MgO (Fm-3m), Cu on Mg's site, neutral, 1 unpaired electron; HSE06 (partly with r²SCAN force constants) + T-matrix and Boltzmann transport (remark: the same calculation in r2SCAN missed its lab check; leaves out scattering by the defect's spin or reorientation; from a small supercell, whose images affect the defect strongly); lattice thermal conductivity at 300 K (1e17 defects/cm³) 54.8 W/(m K); lattice thermal conductivity at 300 K (1e18 defects/cm³) 54.6 W/(m K); lattice thermal conductivity at 300 K (1e19 defects/cm³) 52.6 W/(m K); lattice thermal conductivity at 300 K (1e20 defects/cm³) 41.9 W/(m K); lattice thermal conductivity at 300 K (1e21 defects/cm³) 21.2 W/(m K)
diamond-cubic Ge (Fd-3m), Na on Ge's site, charge -3, Na relaxed off the site, like an interstitial beside a vacancy, no free-carrier scattering, 1e20 defects/cm³; HSE06 (partly with r²SCAN force constants) + T-matrix and Boltzmann transport (remark: the same calculation in r2SCAN missed its lab check on dopants that give free carriers; from a small supercell, whose images affect the defect strongly; rough, as an atom is too loosely held to be harmonic); lattice thermal conductivity at 300 K (free paths limited by boundaries to 20 nm) 5.50 W/(m K); lattice thermal conductivity at 300 K (free paths limited by boundaries to 100 nm) 8.96 W/(m K); lattice thermal conductivity at 300 K (free paths limited by boundaries to 1000 nm) 13.5 W/(m K)
C (Fd-3m), Mo on C's site, charge +2, Mo relaxed off the site, no free-carrier scattering; HSE06 (partly with r²SCAN force constants) + T-matrix and Boltzmann transport (remark: the same calculation in r2SCAN missed its lab check on dopants that give free carriers; rough, as it's largely extrapolated to long waves; from a small supercell, whose images affect the defect strongly); lattice thermal conductivity at 300 K (1e21 defects/cm³) 131 W/(m K)
beta-gallium sesquioxide, Ir replacing Ga, octahedral Ga site, neutral, 1e20 defects/cm³, averaged over directions; PBEsol (partly with r²SCAN force constants) + T-matrix and Boltzmann transport (remark: the same calculation in r2SCAN missed its lab check); lattice thermal conductivity at 300 K (with only the defect's mass change) 14.2 W/(m K); lattice thermal conductivity at 300 K (with only the defect's force-constant change) 16.2 W/(m K)
4H-SiC (P63mc), interstitial Ni, 4H polytype, charge +1, 1 unpaired electron, no free-carrier scattering, 1e20 defects/cm³; r²SCAN + T-matrix and Boltzmann transport (remark: this method missed its lab check on dopants that give free carriers; the defect's scattering is probably a little low; leaves out scattering by the defect's spin or reorientation; rough, as its electronic state depends on the k-points); lattice thermal conductivity at 300 K (perpendicular to c) 165 W/(m K); lattice thermal conductivity at 300 K (along c) 146 W/(m K)
c-boron nitride, Si interstitial, charge +2, no free-carrier scattering, 1e20 defects/cm³; PBEsol (partly with r²SCAN force constants) + T-matrix and Boltzmann transport (remark: the same calculation in r2SCAN missed its lab check on dopants that give free carriers; the defect's scattering is probably a little low; from a small supercell, whose images affect the defect strongly); lattice thermal conductivity at 300 K (free paths limited by boundaries to 20 nm) 48.9 W/(m K); lattice thermal conductivity at 300 K (free paths limited by boundaries to 100 nm) 98.6 W/(m K); lattice thermal conductivity at 300 K (free paths limited by boundaries to 1000 nm) 143 W/(m K)
wurtzite ZnO (P63mc), C on O's site, charge +3, 1 unpaired electron, C relaxed off the site, like an interstitial beside a vacancy, no free-carrier scattering, 1e20 defects/cm³; HSE06 (partly with r²SCAN force constants) + T-matrix and Boltzmann transport (remark: the same calculation in r2SCAN missed its lab check on dopants that give free carriers; the defect's scattering is probably a little low; leaves out scattering by the defect's spin or reorientation; rough, as an atom is too loosely held to be harmonic); lattice thermal conductivity at 300 K (perpendicular to c) 13.1 W/(m K); lattice thermal conductivity at 300 K (along c) 15.5 W/(m K)
zinc-blende AlP (F-43m), Ta on Al's site, charge +2, no free-carrier scattering, 1e20 defects/cm³; PBEsol (partly with r²SCAN force constants) + T-matrix and Boltzmann transport (remark: the same calculation in r2SCAN missed its lab check on dopants that give free carriers; from a small supercell, whose images affect the defect strongly); lattice thermal conductivity at 300 K (with only the defect's mass change) 34.0 W/(m K)